Si(100)-(2×1), with one OH and one H on each dimer, and every OH on the same side of the row, surface Si atom (bonded to O and 3 Si; 1.5 Å below the surface's top heavy atom; one of 4 alike); r2SCAN ΔSCF on r2SCAN+rVV10 geometries; Si 2p3/2 XPS binding energy on the vacuum scale with single-line experimental calibration: 104.55 eV; ΔBE(Si 2p3/2) vs. the substrate peak: 0.98 eV; initial-state term of ΔE_B(Si 2p3/2) relative to the substrate line: 0.60 eV; final-state contribution to the Si 2p3/2 core-level shift relative to the substrate peak: 0.38 eV